Task: estimate the TASK on r2SCAN+rVV10 geometries result for 2H-WS2 (P63/mmc) with V on 3.12% of the W sites (5.7×10²⁰ cm⁻³) (bulk layered crystal, periodic array of neutral dopants, at the undoped r2SCAN+rVV10 lattice, no spin-orbit coupling) (remark: not checked against measurements).
Answer: number of free holes per dopant 1

Task: estimate the harmonic transition-state theory on r2SCAN+rVV10//rev-vdW-DF2 result for the reaction IrCl* → Ir* + Cl* on Ir(111) precovered with 3.9 N per nm² (1.03 nm² cell) (remark: the same calculation in rev-vdW-DF2 missed its lab check on clean surfaces' barriers).
Answer: log10 of the forward rate constant in s⁻¹ (200 °C) -2.1, log10 of the forward rate constant in s⁻¹ (300 °C) 0.5, log10 of the forward rate constant in s⁻¹ (400 °C) 2.3 and log10 of the backward rate constant in s⁻¹ (300 °C, per site at unit coverages) 9.9

Task: estimate the HSE06 result for an N dangling bond (backed by two Si) with added OH near the interface of Si4O5N2 on Si(001) (4.5 Å into the amorphous Si4O5N2 from interface 2) (remark: one site in one model; the site was built around H, so may be tight; a lower structure may be missing; not checked against measurements).
Answer: passivation reaction energy (negative if exothermic) exchanging atoms with O2 molecules and H2 molecules (Fermi level at mid-gap of Si) -1.53 eV and passivation reaction energy (negative if exothermic) from H2O, releasing 1/2 H2 (Fermi level at mid-gap of Si) 1.08 eV

Task: estimate the transition-state theory on r2SCAN+rVV10 with PBEsol's prefactor result for an isolated Ti adatom at the A-type step (square microfacet) of Pd(111) (remark: this method missed its lab check on barriers; the adatom is metastable, as it's lower once it enters or rearranges the surface; the slab's magnetism may be an artefact; only a scale, as the barrier is under 3 kT).
Answer: rate per path of hopping on the terrace (100 °C) 2.4e+11 s⁻¹, rate per path of hopping on the terrace (250 °C) 5.5e+11 s⁻¹ and rate per path of hopping on the terrace (400 °C) 8.5e+11 s⁻¹

Task: estimate the rev-vdW-DF2//r2SCAN+rVV10 result for MoF<sub>6</sub> on unpassivated AlN(10-10) (1.08 intact molecules per nm²) (remark: not checked against measurements; its spin isn't that in which it was relaxed; the gap nearly closes, so it's sensitive to the cell and method; at best metastable, as a reacted form is lower in r2SCAN+rVV10).
Answer: adsorption energy (negative if bound) -2.27 eV

Q: What does HSE06 ΔSCF on r2SCAN geometries give for a Ga–O defect pair (Ga<sub>Si</sub>–O<sub>i</sub>) in zincblende Si<sub>0.5</sub>Ge<sub>0.5</sub> [F-43m] (an ordered alloy, charge -1, atom: Ga with 4 Ge at 2.39 to 2.42 Å, part of the defect) (remark: such values missed their lab check, which had only other elements; one k-point can split like atoms by about 0.3 eV)?
A: The core-level Ga 2p binding-energy shift (relative to Ga on Si's site at charge -1) is 0.03 eV.

Q: What does DD-PBE0 on HSE06 geometries give for Ga on Si's site next to Sn on Si's site in α-quartz SiO2 [P3221] (charge 0, spin 1/2, about C1 symmetry, nucleus: O with 1 Ga at 1.98 Å and 1 Sn at 2.00 Å, with the most spin)?
A: The isotropic ¹⁷O hyperfine coupling a is -56.3 MHz, the axial ¹⁷O hyperfine coupling b (A∥ = a + 2b) is -138 MHz, the quadrupole coupling eQVzz/h of ¹⁷O is -14.6 MHz and the net spin on the atom (in its Voronoi cell) is 0.962 electrons.

Task: estimate the r2SCAN on HSE06 geometries result for Ag on the Si site (AgSi) in 4H-SiC (4H polytype, charge +1, spin 1, on the hexagonal site of Si, about C1 symmetry, nucleus: Si with 4 C at 1.85 to 1.88 Å, 1.85 Å from the atom with the most spin) (remark: the isotropic part lacks core polarization).
Answer: isotropic ²⁹Si hyperfine coupling a 9.88 MHz and axial ²⁹Si hyperfine coupling b (A∥ = a + 2b) 0.15 MHz

Task: estimate the RPBE on rescaled r2SCAN geometries result for N trapped at a vacancy of Mo in Mo2C [Pbcn] (N next to 5 Mo, host C displaced off the lattice sites, including the vacancy's formation, N taken from NH3 with release of H2, removed Mo referred to the pure element) (remark: not checked against measurements).
Answer: solution energy (without zero-point energy) 3.34 eV and solution energy (with zero-point energy from r2SCAN) 2.93 eV

Task: estimate the HSE06-D3(BJ)//r2SCAN+rVV10 result for the etch step H2O2(g) → H2O (near the surface, with no covalent bond to it) + O (on the site's neighbour Si and the site's own Si), with the surface's Si-Si (the named bond) parted (the first reaction of H2O2 near the Si-Si back bond of (*Si)2(*SiH)Si(OH)) on H/Si(100)-(2×1) with H-Si-Si-H dimers (1.18 nm² surface cell) (remark: its k-points omit Γ, so the gap may be too wide).
Answer: calculated gap of the thin slab with its surface states (before the step) 2.09 eV, highest occupied level of the slab (before the step, relative to vacuum) -5.39 eV, lowest unoccupied level of the slab (before the step, relative to vacuum) -3.30 eV, calculated gap of the thin slab with its surface states (at the transition state) 1.16 eV and calculated gap of the thin slab with its surface states (with the products adsorbed) 2.28 eV

Q: What does HSE06 (partly with r2SCAN force constants) + T-matrix and Boltzmann transport give for Pd on the Zn site (PdZn) in wurtzite ZnO (1 × 10^20 defects per cm^3, each with charge +1 and 3 unpaired electrons, no phonon scattering by free carriers) (remark: the same calculation in r2SCAN missed its lab check on dopants that give free carriers; the defect's scattering is probably a little low; leaves out scattering by the defect's spin or reorientation; the longest shear waves are probably too slow)?
A: The mean phonon-defect scattering rate from the force-constant change alone (0.5 THz) is 0.013 ns⁻¹ and the mean phonon-defect scattering rate from the force-constant change alone (1 THz) is 0.16 ns⁻¹.

Task: estimate the TASK result for substitutional Fe on an Ga site near the amorphous HfO<sub>2</sub>/amorphous InGaZnO<sub>4</sub> interface (2.9 Å deep in a-InGaZnO<sub>4</sub>, measured from interface 1) (remark: one site in one model; shallow levels aren't counted).
Answer: stable charge with the Fermi level at the VBM of amorphous InGaZnO4 1 e and stable charge with the Fermi level at the CBM of amorphous InGaZnO4 0.00 e

Task: estimate the r2SCAN result for V_O + H near the interface of o-Hf<sub>0.5</sub>Zr<sub>0.5</sub>O<sub>2</sub>(100) on amorphous SiO<sub>2</sub> (depth into orthorhombic Hf<sub>0.5</sub>Zr<sub>0.5</sub>O<sub>2</sub> from interface 1: 5.9 Å) (remark: one site in one model; the passivant doesn't stay bonded at the defect; its depth differs with its charge; not checked against measurements).
Answer: binding energy (positive if bound) relative to a free H atom (charge +2 before and after) 1.34 eV

Task: estimate the r2SCAN on HSE06 geometries result for a N–vacancy defect pair (NO–VIn) in InGaZnO<sub>4</sub> [P2/m] (Ga and Zn ordered in rows, charge -1, spin 1/2, on the In site with 6 O at a mean 2.19 Å and the O site with 1 Ga and 3 In at a mean 2.15 Å, about C1 symmetry, nucleus: O with 1 N at 1.35 Å, 1 Zn at 2.10 Å and 1 In at 2.31 Å, part of the defect, 1.35 Å from the atom with the most spin) (remark: this charge is never the stable one; in a test radical the isotropic part was over 25% off the all-electron value).
Answer: isotropic ¹⁷O hyperfine coupling a -47.0 MHz and axial ¹⁷O hyperfine coupling b (A∥ = a + 2b) -44.5 MHz

Task: estimate the LAK on r2SCAN geometries result for an In atom (bonded to 6 O; to 5 O without the defect; 3.48 Å from the defect) at an O vacancy (charge +2; the missing O was bonded to 3 Ga; nearest metals Ga at 1.8 Å, Ga at 2.3 Å, Ga at 2.4 Å, Ga at 2.5 Å and In at 3.5 Å) in amorphous In-Ga-O with In:Ga = 1:5 (remark: such values missed their lab check, which had only other elements; a learned potential made the glass).
Answer: quadrupole coupling C_Q of ¹¹⁵In 183 MHz

Task: estimate the RPBE on r2SCAN geometries result for Cr diffusing interstitially in TiSi<sub>2</sub> [Fddd] (c > b > a) (remark: not checked against measurements; a lower path may be missing).
Answer: migration barrier (along [1-10]) 0.49 eV, migration barrier (in all three dimensions) 0.58 eV and solution energy at the highest saddle (against bulk Cr) 3.17 eV

Task: estimate the PBEsol result for V [Im-3m] (tensile loading in the [100] direction, uniaxial stress state).
Answer: true tensile stress (at 1% tensile strain) 1.89 GPa, true tensile stress (at 2.5% tensile strain) 4.61 GPa and true tensile stress (at 5% tensile strain) 8.73 GPa

Task: estimate the HSE06 result for Fe on Ga's site next to Hf on Ga's site in beta-Ga2O3 [C2/m] (charge +1, spin 5/2, on the Ga site with 6 O at a mean 2.00 Å and the Ga site with 6 O at a mean 2.00 Å, about C1 symmetry, nucleus: O with 3 Ga at 1.87 to 2.09 Å and 1 Fe at 2.05 Å, 2.05 Å from the atom with the most spin).
Answer: principal ¹⁷O hyperfine value (smallest in size) -7.60 MHz, principal ¹⁷O hyperfine value (middle in size) -7.81 MHz, principal ¹⁷O hyperfine value (largest in size) -16.4 MHz and core-polarization part of the isotropic ¹⁷O hyperfine coupling 2.36 MHz

Task: estimate the r2SCAN result for O_i at the Σ3 (111)[1-10] STGB in CsCl-type IrAl (most stable interstitial site that displaces no host atom, one solute atom per 0.62 nm²) (remark: not checked against measurements).
Answer: segregation energy from an interstitial site in bulk IrAl (negative if bound) -2.35 eV

Task: estimate the CCSD(T)//ωB97X-D3(BJ) result for the gas-phase ligand exchange RhCl3 + BBr3 → RhBrCl2 + BBr2Cl (remark: not checked against measurements; a ground state's spin is unsure).
Answer: reaction enthalpy at 298 K -36.8 kJ/mol

Q: What does harmonic transition-state theory on r2SCAN+rVV10//rev-vdW-DF2 give for Me-amd* + BH<sub>2</sub>* formation from BH<sub>2</sub>N(C(CH<sub>3</sub>)(NCH<sub>3</sub>))(CH<sub>3</sub>)* on a (0001)-oriented Ru surface (Me-amd: N,N'-dimethylacetamidinate) (remark: the same calculation in rev-vdW-DF2 missed its lab check on barriers; a lower, chelated state may have been missed)?
A: The log10 of the forward rate constant in s⁻¹ (200 °C) is 4.3, the log10 of the forward rate constant in s⁻¹ (300 °C) is 6.1 and the log10 of the forward rate constant in s⁻¹ (400 °C) is 7.3.

Task: estimate the ωB97M-V/SMD//B3LYP-D4 result for the fourth intermediate in the aqueous cleavage of the Si-N bond of Si(OH)-NH at a corner of the cage Si4(NH)6, whose other corners bear H (a cluster model of silicon nitride) by H3PO4 (3 further explicit waters, etchant at 1 mol/L, associative path; at this point: adduct).
Answer: Si-N Wiberg bond order (bond to the leaving group) 0.35, intrinsic atomic orbital charge on the central Si 1.78 e and intrinsic atomic orbital charge on the leaving N -0.96 e

Q: What does r2SCAN+rVV10 give for a polar o-phase (Pca21) Hf<sub>0.5</sub>Zr<sub>0.5</sub>O<sub>2</sub> (001) layer between two grounded Si-terminated CoSi<sub>2</sub> (001) contacts (8 cation planes thick, ordered alloy, fluorite-type CoSi2 strained to fit the film, abrupt single-domain model, polarization counted from cubic fluorite, with 1/2 O added for each outermost cation at its top interface, polarized away from the top interface, at the interface that the polarization points toward) (remark: not checked against measurements; the electrode is strained by up to 5.1%)?
A: The areal density of contacts from the film's O to the electrode's Si is 7.6 per nm², the shortest length of contacts from the film's O to the electrode's Si is 1.72 Å, the mean length of contacts from the film's O to the electrode's Si is 1.72 Å, the areal density of contacts from the film's Hf to the electrode's Si is 15.1 per nm², the shortest length of contacts from the film's Hf to the electrode's Si is 2.85 Å and the mean length of contacts from the film's Hf to the electrode's Si is 2.99 Å.

Q: What does RPBE on rescaled r2SCAN geometries give for brittle cleavage along a (10-10) sheet of Mn solutes occupying Ta lattice sites in TaN [P-6m2] (WC-type, Mn at 2.95 atoms/nm² (1 per 4 primitive cells of the plane), neutral cell, cleavage between planes 1.70 Å apart, N outermost on one fracture face and Ta on the other) (remark: not checked against measurements; may be of another magnetic state; the clean faces are a reconstruction, which may need heat to form)?
A: The change in the relaxed work of separation per Mn atom (its segregation energy from the crystal to the new surface, negative if it embrittles) is 0.03 eV, the relative change in the relaxed work of separation (from the pure crystal's) is 0.5 % and the relaxed work of separation (both faces together) is 2.93 J/m².